## InBiO4 (P2/c)
r2SCAN results
mean distance between the indium site and the 8 closest atoms: 2.451 angstrom